Calculated properties

According to rev-vdW-DF2, gaseous Hf2(acac)2(OiPr)6 in the saturated vapor over solid Hf2(acac)2(OiPr)6 (molecular crystal, space group P-1, 1 formula unit per primitive cell, hypothetical packing copied from the Zr analogue) (remark: this method missed its lab check on differences between like compounds; melting and decomposition are ignored; this method overstates metal-organics' vapor pressures, on average over tenfold; this functional's sublimation energies depend on the pseudopotentials) has a mole fraction (at the temperature where the vapor pressure is 1 Torr) of 1.
At the rev-vdW-DF2 level, gaseous CuC10H19N2 in the saturated vapor over solid Cu2(C10H19N2)2 (C10H19N2 has SMILES CC(C)(C)N=C1CCC(C)(C)[N-]1) (molecular crystal, space group P21/c, 2 formula units per primitive cell) (remark: this method missed its lab check on differences between like compounds; melting and decomposition are ignored; this method overstates metal-organics' vapor pressures, on average over tenfold; this functional's sublimation energies depend on the pseudopotentials) shows a mole fraction (at the temperature where the vapor pressure is 1 Torr) of 5.8e-16.